r²SCAN run on CoW₃N₆ (space group Cm) finished: bulk modulus = 209 GPa
r2SCAN+rVV10 run on CuBC₄N₄ (space group P-43m) finished: bulk modulus = 71 GPa